First-principles data

Compound	Symmetry	Case	experiment	Functional	Remark	Result
CdBa2S3	Pnma	Ca replacing Ba (Ca_{Ba}) (10-fold site), substitution level 1/16	-	LDA	-	theoretical widest gap near the Fermi level 1.962 eV; theoretical gap between filled and empty levels 1.962 eV
lithium thioantimonite	R-3	-	-	r2SCAN	-	theoretical widest gap near the Fermi level 2.304 eV; theoretical gap between filled and empty levels 2.304 eV
PTO	P21/m	Sn replacing Pb (Sn_{Pb}), substitution level 1/6	-	DD-RSH-CAM	-	theoretical widest gap near the Fermi level 3.994 eV; theoretical gap between filled and empty levels 3.994 eV
ordered Sn0.25Ge0.75S0.5Te0.5	Pm	-	-	HSE06	-	theoretical widest gap near the Fermi level 0.655 eV; theoretical gap between filled and empty levels 0.655 eV
ordered Sr0.75Ca0.25O	Cmmm	S replacing O (S_{O}) (next to 2 Ca and 4 Sr), substitution level 1/16	-	PBE0	-	theoretical widest gap near the Fermi level 5.258 eV; theoretical gap between filled and empty levels 5.258 eV
B6P3AsSb2	Cm	Se replacing Sb (Se_{Sb}) (site 2 of 2), substitution level 1/12	-	r2SCAN	-	theoretical widest gap near the Fermi level 0.290 eV; theoretical gap between filled and empty levels 0.000 eV
Lu4Sr3O9	R3	Y replacing Lu (Y_{Lu}) (site 3 of 4), substitution level 1/8	-	PBEsol	-	theoretical widest gap near the Fermi level 3.293 eV; theoretical gap between filled and empty levels 3.293 eV
Hf2ZrTiO8	P-42m	V substituting for Ti, 1 in 4	-	HISS	-	theoretical widest gap near the Fermi level 4.060 eV; theoretical gap between filled and empty levels 4.060 eV; net spin moment of the cell 1 μB; largest spin moment on one atom 0.835 μB
thortveitite-type In2Ge2O7	C2/m	Ta substituting for In, 25% Ta	undoped In2Ge2O7 (C2/m): band gap = 4.43 eV	HSE06	-	theoretical widest gap near the Fermi level 2.983 eV; theoretical gap between filled and empty levels 1.000 eV
BiAlCa2O6	P21/c	Sb replacing Bi (Sb_{Bi}), substitution level 1/4	-	r2SCAN	-	theoretical widest gap near the Fermi level 2.438 eV; theoretical gap between filled and empty levels 2.438 eV
MoSrF6	P312	Lu replacing Sr (Lu_{Sr}), substitution level 1/6	-	r2SCAN	-	theoretical widest gap near the Fermi level 1.302 eV; theoretical gap between filled and empty levels 0.000 eV
PbAg2Br4	C2/m	Cl replacing Br (Cl_{Br}) (2-fold site), substitution level 1/16	-	WC	-	theoretical widest gap near the Fermi level 2.423 eV; theoretical gap between filled and empty levels 2.423 eV
chalcopyrite copper indium telluride	-	Lu replacing In (Lu_{In}), substitution level 1/8	undoped CuInTe2 (chalcopyrite, I-42d): band gap = 0.95 eV (298 K)	HSE06	-	theoretical widest gap near the Fermi level 1.186 eV; theoretical gap between filled and empty levels 1.186 eV
Zn2MgS2Se	P3m1	-	-	HISS	-	theoretical widest gap near the Fermi level 3.381 eV; theoretical gap between filled and empty levels 3.381 eV
ordered Cs0.5K0.5NaTe	P4mm	As replacing Te (As_{Te}) (site 2 of 2), substitution level 1/8	-	DD-RSH-CAM	-	theoretical widest gap near the Fermi level 1.595 eV; theoretical gap between filled and empty levels 0.000 eV; net spin moment of the cell 1 μB; largest spin moment on one atom 0.390 μB
OsSr2O6	P-3	neutral O-site vacancy (V_{O}), 27 atoms per supercell	-	HSE06	doubtful	theoretical widest gap near the Fermi level 0.752 eV
ilmenite-type zinc metagermanate	R-3	-	-	SOGGA	-	theoretical widest gap near the Fermi level 2.366 eV; theoretical gap between filled and empty levels 2.366 eV
RbSbO2	C2/c	-	-	PBE0	-	theoretical widest gap near the Fermi level 4.014 eV; theoretical gap between filled and empty levels 4.014 eV
GaIn2As3	Pm	neutral In-on-Ga antisite defect (In_{Ga}) (site 1 of 2), 24 atoms per supercell	-	HSE06	-	theoretical widest gap near the Fermi level 0.609 eV; theoretical gap between filled and empty levels 0.609 eV
BeCN2	I-42d	As substituting for N, 1 in 24	-	M11	-	theoretical widest gap near the Fermi level 8.708 eV; theoretical gap between filled and empty levels 8.708 eV
Al4NP2As	Pmm2	neutral P vacancy (site 2 of 2), 32-atom cell	-	r2SCAN	-	theoretical widest gap near the Fermi level 0.423 eV; theoretical gap between filled and empty levels 0.423 eV
CdPbI4	C2/m	-	-	rVV10	-	theoretical widest gap near the Fermi level 1.710 eV; theoretical gap between filled and empty levels 1.710 eV
Pb3O4	Pbam	-	Pb3O4 (red lead, P42/mbc): band gap = 2.25 eV	HSE06	-	theoretical widest gap near the Fermi level 1.899 eV; theoretical gap between filled and empty levels 1.899 eV
ordered In0.4Al0.6N	C2	neutral N-site vacancy (V_{N}) (next to 2 Al), 30 atoms per supercell	-	LDA	-	theoretical widest gap near the Fermi level 1.984 eV; theoretical gap between filled and empty levels 0.000 eV